Computed values

mBJ predicts that N(O) (4-fold site) in ordered Sn0.5Si0.5O2 [Cmmm, no. 65] (6.25% N substitution) has a total spin magnetic moment of the cell of 1 μ_B and a maximum spin magnetic moment on a single atom of 0.660 μ_B.
PBEsol+D3(BJ) predicts that N(O) (site 4 of 5) in ordered Mg0.2Zn0.8O [R3m, no. 160] (6.67% N substitution) has a total spin magnetic moment of the cell of 1 μ_B and a maximum spin magnetic moment on a single atom of 0.582 μ_B.
DFT-PBE predicts that V substituting for Ti in TiO2 [Pnma] (1 in 8) has a total spin magnetic moment of the cell of 1 μ_B and a maximum spin magnetic moment on a single atom of 0.851 μ_B.
DFT-PBE predicts that N(O) (site 3 of 6) in ordered Ga1.5Al0.5O3 [Cm, no. 8] (16.7% N substitution) (remark: doubtful) has a total spin magnetic moment of the cell of 1 μ_B and a maximum spin magnetic moment on a single atom of 0.735 μ_B.
LAK predicts that Sb(Se) (site 1 of 3) in SnSSe [Cm, no. 8] (substitution level 1/9) (remark: doubtful) has a total spin magnetic moment of the cell of 0.498 μ_B and a maximum spin magnetic moment on a single atom of 0.092 μ_B.
PBE+D3 predicts that Br substituting for Se (site 3 of 3) in InGa3TeSe3 [P3m1] (1 in 12) (remark: doubtful: the moment doesn't fit the electron count, so bands are partly filled on this k-mesh) has a total spin magnetic moment of the cell of 0.555 μ_B and a maximum spin magnetic moment on a single atom of 0.044 μ_B.
PBE+D3(BJ) gives P(S) (site 4 of 6) in Mo3WS6Se2 [P3m1, no. 156] (substitution level 1/18) (remark: doubtful) a total spin magnetic moment of the cell of 0.200 μ_B and a maximum spin magnetic moment on a single atom of 0.033 μ_B.
SCAN gives Te substituting for I in Na3Cl2I [P-3m1] (1 in 4) (remark: doubtful) a total spin magnetic moment of the cell of 1 μ_B.
DFT (LDA) gives a neutral Zn vacancy (site 2 of 4) in 8H-ZnS [P63mc] (48-atom cell) (remark: doubtful: the moment doesn't fit the electron count, so bands are partly filled on this k-mesh) a total spin magnetic moment of the cell of 0.660 μ_B and a maximum spin magnetic moment on a single atom of 0.123 μ_B.
DFT-HSE06 gives Ag substituting for Sr in rock-salt SrO [Fm-3m] (25% Ag) (remark: doubtful) a total spin magnetic moment of the cell of 1 μ_B.
DFT-PBE predicts that N substituting for O (3-fold site) in InAl3O6 [R3] (4.17% N) has a total spin magnetic moment of the cell of 1 μ_B and a maximum spin magnetic moment on a single atom of 0.560 μ_B.
revPBE predicts that a neutral F vacancy in Cs2HfF6 [P-3] (27-atom cell) has a total spin magnetic moment of the cell of 1 μ_B and a maximum spin magnetic moment on a single atom of 0.213 μ_B.
DFT-PBE predicts that Cu(Cd) in zinc-blende cadmium selenide (substitution level 1/16) (remark: doubtful: the moment doesn't fit the electron count, so bands are partly filled on this k-mesh) has a total spin magnetic moment of the cell of 0.643 μ_B and a maximum spin magnetic moment on a single atom of 0.166 μ_B.
PBE+D3(BJ) gives Ge(Ga) (site 3 of 4) in Ga4TeSe2S [P3m1, no. 156] (substitution level 1/16) (remark: doubtful) a total spin magnetic moment of the cell of 0.234 μ_B and a maximum spin magnetic moment on a single atom of 0.021 μ_B.
DFT-PBE gives Sb(Pt) (site 1 of 3) in a sheet of ordered PtS0.25Se1.75 (substitution level 1/8) (remark: doubtful: the moment doesn't fit the electron count, so bands are partly filled on this k-mesh) a total spin magnetic moment of the cell of 0.504 μ_B and a maximum spin magnetic moment on a single atom of 0.046 μ_B.
revPBE+D3(BJ) predicts that Br(S) (next to 3 In) in GaInSSe [P3m1, no. 156] (substitution level 1/8) (remark: doubtful) has a total spin magnetic moment of the cell of 0.000 μ_B and a maximum spin magnetic moment on a single atom of 0.000 μ_B.
DFT-PBEsol predicts that Sn(Sb) in AlIn2As2Sb [P3m1, no. 156] (biaxially strained by -1.6% in the ordered crystal's own (0001) plane, 1 out of 4) (remark: doubtful: the moment doesn't fit the electron count, so bands are partly filled on this k-mesh) has a total spin magnetic moment of the cell of 0.660 μ_B and a maximum spin magnetic moment on a single atom of 0.120 μ_B.
PBE+D3(BJ) predicts that a neutral Bi vacancy in BiSbTe3 [R3m] (35-atom cell) (remark: doubtful) has a total spin magnetic moment of the cell of 0.098 μ_B and a maximum spin magnetic moment on a single atom of 0.008 μ_B.
DFT-PBE gives Al(Sn) in tin disulfide [Fd-3m, no. 227] (12.5% Al substitution) (remark: doubtful: the moment doesn't fit the electron count, so bands are partly filled on this k-mesh) a total spin magnetic moment of the cell of 0.552 μ_B and a maximum spin magnetic moment on a single atom of 0.039 μ_B.
DFT-HSE06 predicts that Sb(Hf) in 1T-hafnium disulfide (+3% (0001) epitaxial strain, dopant fraction 1/9) (remark: doubtful) has a total spin magnetic moment of the cell of 1 μ_B.
DFT-r2SCAN predicts that a neutral Zn vacancy in Mg3Zn2O5 [C2/m] (30-atom cell) has a total spin magnetic moment of the cell of 2 μ_B and a maximum spin magnetic moment on a single atom of 0.238 μ_B.
RPBE gives V(Ga)^{×} (6-fold site) in AlGaO3 [Cm, no. 8] (supercell size: 30 atoms) a total spin magnetic moment of the cell of 3 μ_B and a maximum spin magnetic moment on a single atom of 0.426 μ_B.
DFT (LDA) gives N substituting for O (3-fold site) in ScHO2 [Cmc21] (6.25% N) a total spin magnetic moment of the cell of 1 μ_B.
DFT-PBEsol gives a neutral N interstitial in β-Ge3N4 [P63/m] (42-atom cell) a total spin magnetic moment of the cell of 1 μ_B and a maximum spin magnetic moment on a single atom of 0.379 μ_B.